DFT results

According to r²SCAN, LaIrPdGe2 in P4/nmm has a colour parameter L* of 74, a CIE a* of 1, a b* value of 3 and a C* value in CIELAB color space of 3.
At the r²SCAN level, NiAs-type FeSb in P63/mmc shows a plasma energy ħω_p of 2.36 eV, a square root of the mean-square Fermi velocity of 2.77 ×10⁵ m/s, an electrical resistivity times electron MFP of 26.8 ×10⁻¹⁶ Ω m², a lowest plasma frequency ωp of 2.16 eV, a plasma frequency along the direction where it is highest of 2.45 eV and a resistivity–mean free path product along the best axis of 25.2 ×10⁻¹⁶ Ω m².
At the r²SCAN level, MgRuCuZn in Pmmm, No. 47 shows a reflectance (λ = 450 nm) of 51 %, a reflectance (λ = 550 nm) of 52 %, a reflectance (λ = 633 nm) of 52 % and a reflectance (λ = 650 nm) of 52 %.
According to r²SCAN, RbBiBe2F8 in R32, No. 155 has a computed bandgap of 5.95 eV.